Within r2SCAN, Cs2Ba(O2)2 (space group I-42d) is found to have a theoretical density of 4.67 g/cm^3 and a cohesion energy of 3.60 eV/atom. Within r2SCAN, CoCuSb2 (space group P-3m1, trigonal) (remark: the magnetic order is undecided) is found to have a largest local moment of 0.25 Bohr magnetons, a magnetisation μ0M of 0.04 T, a magnitude of the spin polarisation P at the Fermi energy of 19 % and an energy of the lowest non-ferromagnetic order relative to the ferromagnetic state of 2 meV per magnetic atom. half-Heusler yttrium platinum antimonide was studied in r2SCAN, where its ΔHf equals -1.36 eV/atom. K2NaN (space group Fm-3m, cubic) was studied in r2SCAN, where its ΔHf equals 0.69 eV/atom.